Calculated properties

Formula; Symmetry; Method; Onset of direct absorption at 1 per μm [eV]; Calculated onset above band gap [eV]; Onset of direct absorption at 10 per μm [eV]; Direct absorption at 589 nm [per μm]; Efficiency of an ideal solar cell 0.5 μm thick by direct absorption [%]
TlPaBr6; R-3; r²SCAN+rVV10 shifted to the HSE06 gap; 3.22; 0.18; 3.38; 0.00; 2.7
RbAlVF6; Imma; r²SCAN+U shifted to the HSE06 gap; 5.55; 2.00; 9.81; 0.00; 0.0
monazite-type BiPO4; P2_1/c; r²SCAN shifted to the HSE06 gap + SOC; 4.71; 0.09; 4.94; 0.00; 0.0
Na2La(CO3)(PO4); P21/m; r²SCAN shifted to the HSE06 gap; 6.30; 0.27; 7.36; 0.00; 0.0
Hg3(SeO4)(TeO3)2; P2_1; r²SCAN+rVV10 shifted to the HSE06 gap; 3.67; 0.02; 4.06; 0.00; 0.6
Sr3TeO4Br2; Amm2; r²SCAN shifted to the HSE06 gap; 5.32; 0.74; 5.50; 0.00; 0.0
Ba4MgRe2O12; R3m; r²SCAN shifted to the HSE06 gap; 3.58; 0.16; 3.89; 0.00; 0.9
K3Nb3O6(BO3)2; P-62m; r²SCAN shifted to the HSE06 gap; 4.20; 0.73; 4.63; 0.00; 0.2